- O2Si in P1, neutral interstitial fluorine, 24 atoms/cell: vdW-DF-C09 (remark: doubtful) M_tot per cell 0.359 μB, largest local spin magnetic moment μ_spin 0.334 μB
- Br4Cs2Pd in P4/mmm, tellurium on the bromine site, site fraction 1/16: SCAN M_tot per cell 1 μB, largest local spin magnetic moment μ_spin 0.440 μB
- AlN, neutral nitrogen self-interstitial, 36 atoms/cell: PBE+D3(BJ) M_tot per cell 1 μB, largest local spin magnetic moment μ_spin 0.654 μB
- AlIn3O6 in R3, mercury on the indium site (site 3 of 3), site fraction 1/12: DFT (r2SCAN) M_tot per cell 0.999 μB, largest local spin magnetic moment μ_spin 0.113 μB
- Al3GaN4 in Cm, neutral missing nitrogen atom (site 6 of 8), 32 atoms/cell: DFT-LDA (remark: doubtful) M_tot per cell 0.013 μB, largest local spin magnetic moment μ_spin 0.003 μB
- Hg3STe2 in P3m1, V substituting for Hg (next to 4 Te), 1 in 12: DFT (PBE) (remark: doubtful: the moment doesn't fit the electron count, so bands are partly filled on this k-mesh) M_tot per cell 2.692 μB, largest local spin magnetic moment μ_spin 2.075 μB
- CaH8Mg3 in Immm, gallium on the magnesium site (site 1 of 2), site fraction 1/6: DFT (PBEsol) (remark: doubtful: it relaxed to a cell whose proportions differ from the given one's by over 8%) M_tot per cell 0.480 μB, largest local spin magnetic moment μ_spin 0.078 μB
- buetschliite (C2CaK2O6), barium on the potassium site, site fraction 1/8: DFT (PBE) (remark: doubtful) M_tot per cell 0.250 μB, largest local spin magnetic moment μ_spin 0.013 μB
- AuCoHf2Sn2 in R3m, platinum on the cobalt site, site fraction 1/4: DFT (PBEsol) (remark: doubtful: the cells may be in different spin or electronic states, so their differences needn't come from the stated change) M_tot per cell 0.228 μB, largest local spin magnetic moment μ_spin 0.047 μB
- CdMgO6Sn2 in R3, aluminum on the tin site (site 1 of 2), site fraction 1/8: DFT (PBEsol) M_tot per cell 1 μB, largest local spin magnetic moment μ_spin 0.094 μB
- S4TiZr in P-3m1, phosphorus on the sulfur site (next to 3 Zr), site fraction 1/16: r2SCAN+rVV10 (remark: doubtful) M_tot per cell 0.312 μB, largest local spin magnetic moment μ_spin 0.074 μB
- BaH3NaPd in P6_3/mmc, strontium on the sodium site, site fraction 1/6: DFT (PBE) M_tot per cell 0.999 μB, largest local spin magnetic moment μ_spin 0.059 μB
- 2H-MoSe2, antimony on the molybdenum site, site fraction 1/8: rev-vdW-DF2 M_tot per cell 0.988 μB, largest local spin magnetic moment μ_spin 0.234 μB
- O2Ti in Imma, nitrogen on the oxygen site (site 1 of 2), 12.5% N-doped, under +3% (100) epitaxial strain: LDA+U M_tot per cell 1 μB, largest local spin magnetic moment μ_spin 0.513 μB
- Zn2SiO4 in I-42d, Ag substituting for Zn, 1 in 8: PBE+D3 M_tot per cell 1 μB, largest local spin magnetic moment μ_spin 0.383 μB
- MgO2Zn in Pmn2_1, neutral missing zinc atom, biaxial ε∥ = +0.8% in (001) ({0001} in hexagonal indices), 32 atoms/cell: DFT (PBE) M_tot per cell 2 μB, largest local spin magnetic moment μ_spin 0.303 μB